First-principles data

When intermetallic YZrZn₂ (No. 123) is calculated with MS-PBEl (remark: doubtful: it includes the strain energy of another functional's geometry), the E_form is -0.32 eV per atom. We ran MACE-MPA-0 (machine-learned potential) on YLu7N4Bi4 (I-42m) and found that its E_form is -1.29 eV per atom. When intermetallic HfZrW₄ (No. 216) is calculated with r2SCAN, the E_form is -0.15 eV per atom. We ran PBEsol on BaSrCd₂Sb₂Br₂ (No. 10) and found that its E_form is -1.18 eV per atom.